Simulation summary

Formula & Space group & Case & Functional & Base-10 logarithm of the lithium tracer diffusivity D* (or its upper bound) at 600 K and 2% vacancies on the Li sublattice, by MD using a universal MLIP [cm²/s] & log σ_ion (or upper bound) for Li from uMLIP MD at T = 600 K and 2% Li-site vacancy concentration [S/cm] & Li diffusion activation energy E_a (2% of Li sites vacant, MD with a universal MLIP) [eV] \\
\hline
Li₅AuN₂ & No. 164 & element: Li, temperature: 600, vacancies: 2 & PET-MAD, by classical dynamics & -5.05 & 0.58 & 0.14 \\